Simulation summary

Formula  Case  Theory  Remark  Lower principal strain of the bottom electrode to fit the film (positive if tensile) [%]  Higher principal strain of the bottom electrode to fit the film (positive if tensile) [%]  Lower principal strain of the top electrode to fit the film (positive if tensile) [%]  Higher principal strain of the top electrode to fit the film (positive if tensile) [%]
a shorted capacitor of tetragonal (P4mm) BaTiO3 (001) on SrO-ended SrRuO3(001) and under TiN(001)  17 cation planes thick, ending in TiO2, cubic perovskite SrRuO3 and rock-salt TiN strained to fit the film, abrupt single-domain model  r2SCAN+rVV10  not checked against measurements  1.2  1.2  -6.1  -6.1
shorted capacitor of wurtzite AlN (0001) on Pt(111) and under Ti-ended TiN(111)  8 cation planes thick, fcc Pt and rock-salt TiN strained to fit the film, abrupt single-domain model  r2SCAN+rVV10  not checked against measurements  -3.5  -3.5  3.9  3.9